First-principles data

* amorphous SiO2 with 4.1 OH per nm², band of the symmetric Si-C stretch of CH3 bonded to Si (mixed with the motion of the slab's own bonds; symmetric Si-O stretch of O bonded to two Si; one mode per cell) at the reacting site after the step O-H* + SiMe3(NMe2) → O-SiMe2(NMe2)* + CH4, 1.5 nm² cell: DFT (PBEsol) (remark: not checked against measurements; one small patch, and a learned potential made the glass; the product may have lower forms; less sure, as it couples to atoms that were held; rough, from few k-points) infrared band strength per cell, summed over the two in-plane axes 22 km/mol